MgCr6P4 (space group P-6m2), neutral Cr vacancy (4-fold site), 33-atom cell
functional: DFT-r2SCAN
remark: doubtful: it relaxed to a cell whose proportions differ from the given one's by over 8%
mean density of states in a window of roughly ±0.4 eV centred on EF: 0.527 states/eV per atom
spin polarisation in the vicinity of the Fermi level: 9.38 %
net spin magnetization integrated over the cell: 25.07 μ_B
largest single-site spin moment (m_max): 2.300 μ_B

GaCo2Y2 (space group P4/mbm)
functional: DFT-r2SCAN
remark: doubtful: it relaxed to a cell whose proportions differ from the given one's by over 8%
calculated bandgap: 0.00 eV

ZnSrOTe (space group Cmc2_1), (100) facet, slab thickness = 4.2 Å
functional: HISS
calculated Eg (direct): 3.490 eV

AuMgCa2 (space group P4/mmm)
functional: DFT-r2SCAN
average volume per atom: 27.3 Å3/atom

silver indium diselenide (space group R-3m), Pt dopant on an In site, substitution level 1/7
functional: PET-OMat-S (machine-learned potential)
energy of substitution: 0.55 eV

InMg2Ba6 (space group Fmmm), (001) facet, slab thickness = 9.1 Å
functional: DFT-r2SCAN
average nearest-neighbour interatomic distance: 3.627 Å
extent of the slab's atomic coordinates along the surface normal: 6.113 Å
separation of the closest pair of atoms: 3.596 Å

RhPtSi (space group F-43m), Au substituting for Pt, 1 in 8
functional: SG4
mean density of states in a window of roughly ±0.4 eV centred on EF: 0.306 states/eV per atom

IrRh3 (space group I4/mmm), (100) surface, 9.5 Å film
functional: DFT-PBEsol
calculated bandgap: 0.00 eV

As2SO2 (space group C2)
functional: RPA@r2SCAN
remark: doubtful: it includes the strain energy of another functional's geometry
formation energy per atom: -0.90 eV atom⁻¹

Ni6ZnGe (space group P4/mmm)
functional: DFT (LDA)
mean density of states in a window of roughly ±0.4 eV centred on EF: 1.206 states/eV per atom
spin polarisation in the vicinity of the Fermi level: -7.26 %
largest single-site spin moment (m_max): 0.079 μ_B

trirutile VTa2O6, Na dopant on a vanadium site, substitution level 1/4
functional: DFT-HSE06
remark: not the ground state
calculated largest gap near EF: 1.106 eV
calculated gap between the highest occupied and lowest unoccupied levels: 0.000 eV
net spin magnetization integrated over the cell: 8 μ_B
largest single-site spin moment (m_max): 2.532 μ_B

V2MnBaLi2O8 (space group P-3), neutral vacant O site (4-fold site), 42-atom supercell
functional: DFT-r2SCAN
remark: doubtful: the result may have an error that comes from the set-up or the analysis
mean radial displacement of the defect's first coordination shell (positive outward): 0.134 Å

NpB12 (space group Fm-3m), (001) surface, 11.1 Å film
functional: PBEsol+SOC
remark: doubtful
mean density of states in a window of roughly ±0.2 eV centred on EF: 0.481 states/eV per atom
largest single-site spin moment (m_max): 2.061 μ_B
maximum absolute site-resolved orbital moment m_orb: 1.344 μ_B

akimotoite (MgSiO3) (space group R-3), Pb substituting for Si, 1 in 8
functional: r2SCAN0
calculated largest gap near EF: 6.513 eV
calculated gap between the highest occupied and lowest unoccupied levels: 6.513 eV
experiment: undoped MgSiO3 (enstatite, Pbca): band gap = 8.8 eV (300 K, normal-incidence specular reflectance)

rhodium tribromide (space group C2/m), atomically thin sheet, 2 ML
functional: r2SCAN+D3(BJ)
ionization energy: 6.35 eV

ZrGe2N4 (space group I-42d)
functional: DFT-HSE06
crystal density: 5.950 g cm⁻³
average nearest-neighbour interatomic distance: 1.880 Å
a: 7.295 Å
unit cell dimension c: 6.136 Å
average distance from Zr to its 8 nearest neighbors: 2.463 Å
average distance from Ge to its 8 nearest neighbors: 2.467 Å